Calculated properties

According to r2SCAN meta-GGA, a Fe interstitial in C (Fd-3m) (defect charge -1, spin magnetic moment 1 μB) (remark: rough, as its spin state depends on the k-points) has a distance between Fe and its nearest C neighbour of 1.69 Å, a spring constant for stretching between iron and the closest carbon atom of 35.8 eV/Å², a distance from Fe to each of its 2nd to 3rd closest C neighbors of 1.81 Å, a bond-stretching force constant between iron and each of its 2nd to 3rd closest carbon atoms of 19.9 eV/Å², a distance between Fe and its 4th closest C neighbour of 1.81 Å and a Fe–C stretching force constant for the 4th nearest C atom of 21.2 eV/Å².